DFT results

amorphous In-Ga oxide (In:Ga = 2:1), O atom (bonded to 2 In and 1 Ga at 1.83 to 2.22 Å), defect-free, quenched sample 3 / LAK on r2SCAN geometries (remark: such values missed their lab check; a learned potential made the glass) / ¹⁷O C_Q 4.84 MHz
missing arsenic atom near the interface of In<sub>0.5</sub>Ga<sub>0.5</sub>As coherently grown on InP(001), distance into In<sub>0.5</sub>Ga<sub>0.5</sub>As from interface 1: 6.6 Å, first coordination shell of 2 Ga and 2 In / hybrid DFT (HSE06) (remark: one site in one model; this method missed its lab check) / isotropic hyperfine coupling constant A<sub>iso</sub> of the 115In nucleus with the most spin density, charge state +2 439.8 MHz